Simulation summary

## BaAuIn4 in Cmcm
DFT-r2SCAN results
remark: metallic, and in good metals electrons carry most of the heat
bulk/shear modulus ratio: 1.99
longitudinal speed of sound: 3.13 km/s
transverse speed of sound: 1.72 km/s
Debye velocity: 1.91 km/s
Debye temperature θD: 190 K
minimum lattice thermal conductivity κ_min: 0.41 W/m-K

## AlAu2MgZn in P3m1, #156
DFT-r2SCAN results
unscreened free-electron (Drude) plasma energy: 6.14 eV
smallest eigenvalue of the unscreened plasma frequency tensor: 5.89 eV
lowest plasmon energy: 10.90 eV
opaque-surface solar absorptance α_sol: 40 %
luminous transmittance of a 10 nm thick film: 18 %
spectral extent of optical hyperbolicity: 0.00 eV